Calculated properties

MnNiGe (Pnma), (001) surface, 14.0 Å film by GGA-PBEsol -> average DOS within approximately ±0.2 eV of the Fermi level 0.513 states/eV per atom, spin polarisation near the Fermi level -17.46 %, highest spin moment of any atom 3.462 μB
PuTe (Fm-3m), (110) surface, 6.5 Å film by PBEsol+SOC -> average DOS within approximately ±0.2 eV of the Fermi level 3.636 states/eV per atom, highest spin moment of any atom 5.308 μB, magnitude of the largest atomic orbital magnetic moment 2.468 μB
tetragonal MgAg2TiS4 (I-4), As_S defect, 1 in 16 by TASK -> net spin magnetization integrated over the cell 1 μB, highest spin moment of any atom 0.287 μB
monoclinic TlAu3O6 (C2/m), Pb_Au defect (site 2 of 2), 1 in 9 by r2SCAN+rVV10 -> net spin magnetization integrated over the cell 1 μB, highest spin moment of any atom 0.205 μB
monoclinic In3Ga5Te4Se4 (Pm), I_Se defect (site 4 of 4), 1 in 8 by r2SCAN+D3(BJ) -> cell length a 7.019 Å, lattice parameter b 4.064 Å, length of lattice vector c 16.91 Å, mean dopant-site bond length (CN = 3) 2.894 Å, change in average atomic volume 1.812 %
2H-CuAlO2 (P63/mmc), Pt substituting for Cu, 1 in 8 by HLE17 -> net spin magnetization integrated over the cell 0.926 μB, highest spin moment of any atom 0.328 μB
trigonal RuCu3Al6 (P3m1) by r²SCAN -> cell length a 4.124 Å, length of lattice vector c 10.08 Å
tetragonal Ba2CuO2F2 (I4/mmm), neutral V_O defect, 35-atom cell by r²SCAN -> average DOS within approximately ±0.4 eV of the Fermi level 0.093 states/eV per atom
monoclinic In3Ga3N4As2 (Cm), neutral V_In defect (next to 1 As and 3 N), 36-atom cell, from the pure elements by HSE (remark: doubtful: it includes the strain energy of another functional's geometry) -> defect formation energy 0.3 eV
monoclinic In5Te6 (C2/m), neutral V_Te defect (site 2 of 2), 33-atom cell, In-rich by r2SCAN+SOC (remark: doubtful: it includes the strain energy of another functional's geometry) -> defect formation energy 0.9 eV
hexagonal ZnTe (P6422) by HSE -> calculated widest gap in the density of states around EF 1.278 eV, calculated gap between the highest occupied and lowest unoccupied levels 1.278 eV; vs measured: ZnTe (F-43m): band gap 2.3 eV (bulk)
La2NiCuGe2 (P-6m2), Lu substituting for La, 1 in 8 by GGA-PBEsol -> average DOS within approximately ±0.4 eV of the Fermi level 0.719 states/eV per atom
monoclinic SrVO3 (P21/m), (0 1 0) slab, 7.9 Å film by HSE -> calculated energy band gap 3.0 eV
monoclinic TlHCl2 (P21/m) by HISS+SOC -> calculated smallest direct gap 4.434 eV
rhombohedral Ba6PtAu2Zn (R3), neutral Pt_i defect, 30-atom cell, from the pure elements by PET-OMat-S (machine-learned potential) -> defect formation energy -1.4 eV
hexagonal Zr2MoB6 (P6/mmm), (10-10) slab, 9.3 Å film by GGA-PBEsol -> surface energy 2.8 J/m^2